Simulation summary

amorphous InGaZnO4, Zn atom (with a share of the trapped electrons; neighbours O at 2.03, 2.04 and 2.13 Å; nearest metal Ga at 2.56 Å; 1.8 Å from the defect) at an O vacancy (charge 0; the missing O was bonded to 1 In, 1 Ga and 1 Zn; nearest metals Ga at 1.7 Å, Zn at 1.8 Å, In at 2.4 Å, Zn at 3.2 Å and In at 3.4 Å) / HSE06 on r²SCAN geometries (remark: such values missed their lab check; a learned potential made the glass) / QCC C_Q for Zn-67: 16.2 MHz / EFG asymmetry parameter η: 0.04